{"formula": "a-SiO2 slab with 4.1 surface OH per nm²", "case": "bis(ethylcyclopentadienyl)ruthenium adsorbed on a full inhibitor layer of butyl(dimethylamino)dimethylsilane (bound by SiMe2(nBu)(NMe2) + H* → SiC6H15* + C2H7N; 2.1 per nm²), less one molecule per cell,, 1.45 nm² supercell", "xc": "rev-vdW-DF2//r2SCAN+rVV10", "remark": "not checked against measurements; one patch of a glass that a learned potential made; the slab has a lower form", "adsorption energy for molecular (undissociated) adsorption, negative if favorable [eV]": -1.00}